## Mg5In4Sn (space group P4/mmm)
r2SCAN results
imaginary part of the interband dielectric function at 3 eV: 7.2
imaginary part of the interband dielectric function at 5 eV: 1.4

## Zr2CoRhBi2 (space group Pm)
r2SCAN results
Bi 6s orbital occupancy per atom: 1.6
bismuth 6s band centre (filled states only, valence band top at zero): -11.46 eV
Bi 6p orbital occupancy per atom: 3.6
bismuth 6p band centre (filled states only, valence band top at zero): -3.30 eV

## Na4ZrMo4O16 (space group I41/a)
r2SCAN results
mean Bader charge on sodium atoms: 0.90 e
mean Bader charge on zirconium atoms: 2.76 e
mean Bader charge on molybdenum atoms: 2.74 e
mean Bader charge on oxygen atoms: -1.08 e

## antifluorite Rb2O (space group Fm-3m)
r²SCAN+rVV10 results
shortest Rb–O distance: 2.90 Å

## LiRuSn4 (space group I4/mcm)
r2SCAN results
B_0: 78 GPa

## C15H15ClN4O4 (space group P-1)
r²SCAN+rVV10 results
minimum C–C interatomic distance: 1.37 Å
shortest C–Cl distance: 1.73 Å

## MgRh2B (space group Pmma)
r2SCAN results
volume per atom: 12.9 Å³/atom

## Sc2Rh2Ga3 (space group C2/m)
r2SCAN results
optical dielectric constant (real part, 633 nm): -1.2
ε_2 at 633 nm: 14

## BaIn6Sn2 (space group P4/mmm)
r2SCAN results
imaginary part of the interband dielectric function at 0.5 eV: 113
imaginary part of the interband dielectric function at 0.75 eV: 90
imaginary part of the interband dielectric function at 1 eV: 81
imaginary part of the interband dielectric function at 1.25 eV: 53
imaginary part of the interband dielectric function at 1.5 eV: 40
imaginary part of the interband dielectric function at 2 eV: 25

## Ag2HgSiTe4 (space group I-42m)
r²SCAN+rVV10 results
tellurium 5s band centre (filled states only, valence band top at zero): -11.45 eV
Te 5p orbital occupancy per atom: 4.6
tellurium 5p band centre (filled states only, valence band top at zero): -2.82 eV

## Y2TaPt3Si4 (space group P-4m2)
r2SCAN results
abs. cross section per particle volume (small sphere in water, 400–700 nm): 16 μm²/μm³
abs. cross section per particle volume (small sphere in water, 700–1350 nm): 4.9 μm²/μm³

## La5IrGe2 (space group Pnma)
r2SCAN results
volume per atom: 29.3 Å³/atom